DFT results

formula  space group  functional  result
S₃SeZn₄(112̄0) surface  No. 160  r2SCAN meta-GGA  adsorption energy of whole H2 in r2SCAN -0.06 eV
alpha-strontium metasilicate  -  r2SCAN0  net moment 0.00 μB per atom
GeTe₅Tl₂  No. 127  r2SCAN+rVV10  bulk modulus 26 GPa
InLuO₃  No. 185  DD-RSH-CAM with spin-orbit coupling  computed band gap 4.47 eV
BCoMn  No. 69  r2SCAN meta-GGA  volume 9.1 Å³ per atom
Au₂Sr  No. 74  r2SCAN+rVV10  computed band gap 0.00 eV
alpha-gallium germanium telluride  -  HSE06 hybrid DFT  net moment 0.00 μB per atom
pyrochlore lutetium dititanate(211) surface  -  r2SCAN meta-GGA  surface energy 1.64 J/m²